Computed values

When the ligand transfer F* + Ga(CH3)3 → CH3* + GaF(CH3)2, which hands CH3 to a top Ga atom (originally bonded to 5 F) on GaF3(01-12) slab at its fivefold-coordinated site (A = 2.01 nm² per surface cell) is calculated with r²SCAN+rVV10 (remark: not checked against measurements), the energy of the most stable bound state found, relative to the separated reactants is -2.64 eV and the ΔEr from the lowest-energy bound state found to the separated products is 2.85 eV.
When the reaction La-O + CH3OH → La-OCH3 + H-O of one molecule with one La-O bond in glassy La2Si2O7 (lowest obtained in a survey of bonds of the same type) is calculated with r²SCAN on r²SCAN+rVV10 geometries (remark: barely checked against measurements; a learned potential made the glass; probably about 0.2 eV too low, to judge by coupled cluster on molecules; the search is unsure in glasses with a metal; the molecule may have easier ways to react), the reaction barrier measured from the free molecule and the empty glass is -0.11 eV.
We ran r²SCAN with HSE06 band edges on Nb on Pb's site in tetragonal PbTiO3 in P4mm (with the pure elements as reservoirs) (remark: not checked against measurements) and found that its defect formation enthalpy with the Fermi energy at midgap is -2.38 eV and its defect charge state q (EF at midgap) is 3 e.
When interstitial O near the interface of amorphous HfO2 on amorphous SiO2 (1.0 Å into the amorphous HfO2 from interface 2, bonded to 2 Hf + 1 O at charge +2, bonded to 2 Hf + 1 Si at charge -2) is calculated with TASK (remark: one site in one model; the defect moves or rebonds away from this site; not converged with the cell's size; the same calculation in HSE06 missed its lab check), the E(0/-2) − EV, with EV of amorphous HfO2 is 1.45 eV.
We ran RPBE//rev-vdW-DF2 on decomposition of Si2H6* to SiH3SiH2* + H* on Co/Si-terminated CoSi(100) preloaded with 1.9 (EtCp)/nm² (lateral cell area: 1.56 nm²) (remark: not checked against measurements; it may split as it lands) and found that its surface reaction energy ΔE, each adsorbate in its own cell is -0.28 eV.
When gaseous SnF4(CO) (name: carbonyltetrafluorotin) is calculated with binary-encounter-Bethe (BEB) theory on G0W0 levels//ωB97X-D3(BJ) (remark: this method missed its lab check), the maximum of the total ionization cross section σ_ion(E) for electron collisions is 10.2 Å².
We ran BEEF-vdW on rev-vdW-DF2 geometries on an ordered monolayer of the carboxylic acid C7H5F9O2 (R-COOH → RCOO* + ½ H2, R = 1H,1H,2H,2H-perfluorohexyl) on bare Pt(111) (remark: this kind of calculation missed its lab check) and found that its surface coverage that minimizes the energy per molecule (out of 2.5, 3 and 3.75) is 3.00 molecules/nm².
When a surface As atom (bonded to 3 Ga, and to Al of the adsorbate; 0.2 Å below the adsorbate-free surface's top heavy atom) beside intact adsorbed AlMe2Cl on bare GaAs(110) (coverage 0.74 per nm²) is calculated with r²SCAN ΔSCF on r²SCAN+rVV10 geometries (remark: its lab check passed, but had no case like this), the As 3d5/2 binding energy shift relative to the substrate peak is 0.18 eV, the initial-state As 3d5/2 chemical shift referenced to the substrate signal is 0.00 eV and the core-hole screening contribution to the As 3d5/2 BE shift relative to the substrate signal is 0.18 eV.
When an In atom (bonded to 5 O; 3.45 Å from the defect) at interstitial H (charge -1; as a hydroxyl; nearest metals In at 2.6 Å, In at 2.6 Å, In at 2.7 Å, In at 2.8 Å and In at 3.1 Å) in a-InGaZnO (In:Ga:Zn = 10:1:1) is calculated with DFT-r2SCAN (remark: not checked against measurements; a learned potential made the glass; it may ionize in a larger cell; metals trap two of the electrons, and in HSE06 such forms are almost never as stable as charge +1; without the cell's charged background, about 0.2 eV higher per unit of positive charge; with the core hole its sign may differ), the initial-state contribution to the In 1s binding energy shift from the average over In atoms in the defect-free film is 0.40 eV and the initial-state contribution to the In 1s binding energy shift, referenced to the same atom with no defect present is 0.16 eV.
When bond scission in CH3CH2CHC* yielding CH3CHCHC* + H* on Si-terminated HfSi(210) (axes chosen so that b < c < a) is calculated with RPBE//rev-vdW-DF2, the forward barrier Ea,fwd, referenced to the adsorbed reactant is 0.59 eV.
When the gas-phase protolysis NbH3Cp2 + HCl → NbH2Cp2Cl + H2 is calculated with transition-state theory with Eckart tunneling on PW6B95-D3(BJ)//ωB97X-D3(BJ) (remark: the same calculation in ωB97M-V missed its lab check on rates), the log10 of the high-pressure-limit rate constant (cm³ molecule⁻¹ s⁻¹) at 100 °C is -20.8, the log10 of the high-pressure-limit rate constant (cm³ molecule⁻¹ s⁻¹) at 200 °C is -19.0, the log10 of the high-pressure-limit rate constant (cm³ molecule⁻¹ s⁻¹) at 300 °C is -17.8 and the log10 of the high-pressure-limit rate constant (cm³ molecule⁻¹ s⁻¹) at 400 °C is -16.9.
We ran r²SCAN + Kubo-Greenwood on PBEsol geometries on randomly placed Si atoms on Al sites in RuAl in Pm-3m (11.8 per 100 lattice sites, or 24% of the Al sites, atoms at rest, averaged over directions) and found that its ρ_res is 4.4 μΩ·cm and its specific residual resistivity of the defects ρ0/c is 0.37 μΩ cm per % of sites.